When a neutral Nb interstitial in Nb6Mn3O11 (space group P-3m1) (40-atom cell, from the pure elements) is calculated with DFT-r2SCAN (remark: not the ground state), the formation energy E_f is 2.70 eV.
We ran rVV10 on a v_Se (q = 0) center (site 1 of 5) in triclinic HfSeTe (space group P1) (30 atoms per supercell, pure elements as reference) (remark: doubtful: it relaxed to a cell whose proportions differ from the given one's by over 8%) and found that its formation energy E_f is 3.63 eV.
We ran MACE-MPA-0+D3(BJ) (machine-learned potential) on a v_N (q = 0) center (site 4 of 4) in monoclinic YSc4AlN6 (space group P2/m) (24 atoms per supercell, pure elements as reference) and found that its formation energy E_f is 3.98 eV.
When a v_N (q = 0) center (next to 2 Li, 2 Nb and 2 Sc) in orthorhombic LiSc2NbN4 (space group Fmm2) (32 atoms per supercell, pure elements as reference) is calculated with DFT-r2SCAN, the formation energy E_f is 2.68 eV.
We ran DFT-PBEsol on a v_Al (q = 0) center (site 1 of 3) in tetragonal Sr2Zn3Al4Si (space group P-4m2) (30 atoms per supercell, pure elements as reference) and found that its formation energy E_f is 1.75 eV.
When a v_Pt (q = 0) center (site 3 of 5) in tetragonal NbMoPt14 (space group P4/mmm) (32 atoms per supercell, pure elements as reference) is calculated with DFT-HSE06 (remark: doubtful: it includes the strain energy of another functional's geometry), the formation energy E_f is 2.38 eV.
We ran SG4 on a La_Ba (q = 0) center in trigonal BaLa2Se3 (space group P-3m1) (24 atoms per supercell, pure elements as reference) and found that its formation energy E_f is 0.21 eV.
We ran DFT (LDA) on a v_Se (q = 0) center (site 5 of 7) in monoclinic Cd4Zn4Se7Te (space group Pm) (32 atoms per supercell, pure elements as reference) (remark: doubtful: it includes the strain energy of another functional's geometry) and found that its formation energy E_f is 3.33 eV.
We ran DFT-HSE06 on a v_Rh (q = 0) center (site 5 of 5) in tetragonal Rh14CuAl (space group P4/mmm) (32 atoms per supercell, pure elements as reference) (remark: doubtful: it includes the strain energy of another functional's geometry) and found that its formation energy E_f is 2.19 eV.
When a H_i (q = 0) center in cubic Pa3P4 (space group I-43d) (28-atom supercell, Pa-rich conditions) is calculated with DFT-HSE06 (remark: doubtful: it includes the strain energy of another functional's geometry), the formation energy E_f is 0.51 eV.
When a v_S (q = 0) center (next to 1 Pt and 2 Sn) in a sheet of TaSnPtS6 (27 atoms per supercell, pure elements as reference) is calculated with TM (remark: doubtful: it includes the strain energy of another functional's geometry), the formation energy E_f is 0.49 eV.
We ran DFT-HSE06 on a neutral Zn vacancy (site 1 of 2) in Ca5Zn2Sb (space group Fmmm) (32-atom cell, from the pure elements) (remark: doubtful: it includes the strain energy of another functional's geometry) and found that its formation energy E_f is 0.68 eV.
When a neutral Hf vacancy in HfAuAl (space group P31m) (27-atom cell, from the pure elements) is calculated with DFT-PBEsol, the formation energy E_f is 2.57 eV.
We ran SevenNet-l3i5 (machine-learned potential) on a v_Sc (q = 0) center in cubic ZrSc3N4 (space group Pm-3m) (32 atoms per supercell, pure elements as reference) and found that its formation energy E_f is 5.23 eV.
When a neutral Ca-on-Al antisite in Ca2PtAl3 (space group R-3m) (24-atom cell, from the pure elements) is calculated with DFT-r2SCAN, the formation energy E_f is 1.95 eV.
We ran r2SCAN+rVV10 on a H_i (q = 0) center in trigonal PbSnS2 (space group P3m1) (36 atoms per supercell, pure elements as reference) and found that its formation energy E_f is 1.17 eV.